Simulation summary

Formula, System, Functional, Result
gaseous OAc⁺, "singlet, rearranged, cation of: the neutral radical of the acetato ligand", ωB97X-D3(BJ), zero-point energy correction 1.384 eV; lowest harmonic vibrational frequency 77 cm⁻¹; highest normal-mode frequency (harmonic) 3270 cm⁻¹
gaseous CF2=C=CF2⁺, "doublet, cation of: tetrafluoroallene", ωB97X-D3(BJ), zero-point energy correction 0.756 eV; lowest harmonic vibrational frequency 74 cm⁻¹; highest normal-mode frequency (harmonic) 1696 cm⁻¹
gaseous B(CF3)2, name: bis(trifluoromethyl)boron, ωB97X-D3(BJ), zero-point energy correction 0.838 eV
gaseous GeMe3(vinyl)⁺, "doublet, cation of: trimethyl(vinyl)germane", ωB97X-D3(BJ), zero-point energy correction 4.084 eV